Calculations on the (311) surface of Fe2Pd in Fd-3m with DFT-r2SCAN yield an E_vac − E_F of 4.29 eV. Calculations on the (10-11) surface of ZrNbN2 in P63/mmc with DFT-r2SCAN yield an E_vac − E_F of 2.92 eV. With DFT-r2SCAN, we obtain for a (11-2)-oriented HfZrCu surface in C2/m, monoclinic an E_vac − E_F of 3.91 eV. With DFT-r2SCAN, we obtain for a (11-20)-oriented NiPtPb2 surface in P-3m1, trigonal (no spin) an E_vac − E_F of 4.32 eV. Calculations on a (101)-oriented FeAl surface in P4/mmm, tetragonal with DFT-r2SCAN yield an E_vac − E_F of 4.67 eV. With r2SCAN+rVV10, we obtain for a (111)-oriented LiSr2Ge3 surface in Fddd, orthorhombic an E_vac − E_F of 3.00 eV. Calculations on the (100) surface of TiPdPb in P-4 with DFT-r2SCAN yield an E_vac − E_F of 4.15 eV. With DFT-r2SCAN, we obtain for the (110) surface of B2 CoGa in Pm-3m an E_vac − E_F of 4.85 eV. Calculations on the (112) surface of TaW2B in Cmcm with DFT-r2SCAN yield an E_vac − E_F of 4.58 eV. Calculations on a (11-22)-oriented Ag2Sn surface in P-3m1, trigonal with r2SCAN+rVV10 yield an E_vac − E_F of 4.24 eV. Calculations on the (11-21) surface of MoTc in P-3m1 with r2SCAN+rVV10 yield an E_vac − E_F of 4.32 eV. With DFT-r2SCAN, we obtain for a (111)-oriented Ta7Sb surface in F4132, cubic an E_vac − E_F of 3.87 eV. With DFT-r2SCAN, we obtain for a (110)-oriented D03 Fe3Ni surface an E_vac − E_F of 4.82 eV. With DFT-r2SCAN, we obtain for a (0001)-oriented DyCuSi surface in P63/mmc, hexagonal an E_vac − E_F of 2.07 eV. Calculations on the (10-14) surface of ScNbC2 in R-3m with DFT-PBEsol yield an E_vac − E_F of 4.27 eV. With DFT-r2SCAN, we obtain for a (101)-oriented WRh surface in P4/mmm, tetragonal an E_vac − E_F of 5.11 eV. Calculations on a (001)-oriented Ta5Nb4Ni28 surface in C2/m, monoclinic (no spin) with DFT-r2SCAN yield an E_vac − E_F of 4.55 eV. Calculations on a (10-10)-oriented Hf5Si3B surface in P63/mcm, hexagonal with DFT-r2SCAN yield an E_vac − E_F of 4.51 eV. Calculations on a (001)-oriented SrSeF surface in C2/m, monoclinic with r2SCAN+U yield an E_vac − E_F of 6.57 eV. Calculations on a (10-10)-oriented WP surface in P63/mmc, hexagonal with DFT-r2SCAN yield an E_vac − E_F of 4.81 eV. With DFT-r2SCAN, we obtain for a (311)-oriented rocksalt AlP surface in Fm-3m, cubic an E_vac − E_F of 5.14 eV. Calculations on a (111)-oriented Zr5Mo surface in C2/m, monoclinic with DFT-r2SCAN yield an E_vac − E_F of 3.07 eV. With r2SCAN+rVV10, we obtain for a (031)-oriented Cs2BaIr surface in Cmcm, orthorhombic an E_vac − E_F of 2.06 eV. With DFT-r2SCAN, we obtain for a (100)-oriented Mg2Ga surface in Pnma, orthorhombic an E_vac − E_F of 3.37 eV.